First-principles data

FeN (iron nitride) (I4/mmm)
functional: DFT (LDA)
density of states within about 0.4 eV of the Fermi level: 1.203 states/eV per atom
largest spin moment on one atom: 1.686 μB

Zr$_{4}$S$_{2}$Se$_{5}$Te (P3m1), (0001)-plane biaxial strain: -1.5%
functional: rev-vdW-DF2
density of states within about 0.4 eV of the Fermi level: 0.220 states/eV per atom
energy relative to the unstrained cell: 4.787 meV/atom
mean in-plane stress, positive in tension: -2.034 GPa

Cu$_{8}$Ti$_{3}$ intermetallic (C2/m)
functional: DFT-PBEsol
density of states within about 0.4 eV of the Fermi level: 0.723 states/eV per atom
spin polarisation near the Fermi level: 3.03 %
largest spin moment on one atom: 0.229 μB

W2Fe6SiGe3 (I4mm), -2.4% biaxial strain in the (001) plane
functional: DFT-PBEsol
density of states within about 0.4 eV of the Fermi level: 0.708 states/eV per atom
energy relative to the unstrained cell: 18.46 meV/atom
mean in-plane stress, positive in tension: -10.31 GPa